DFT results

With PBEsol, we obtain for Ba2CuTeO6 (space group I4/m) (on the lattice of Sr2CuTeO6) a transverse speed of sound in a polycrystal of 2.680 km/s and an elastic Debye temperature of 385.9 K. Calculations on ZrWC2 (space group Pmm2) with PBE yield a transverse speed of sound in a polycrystal of 3.011 km/s and an elastic Debye temperature of 440.1 K.